crystal & space group & case & method & ΔE_sub [eV] \\
\hline
delafossite ScCuO2 & R-3m, No. 166 & Ta_Sc defect, 1-in-7 replacement & r2SCAN meta-GGA & 4.9 \\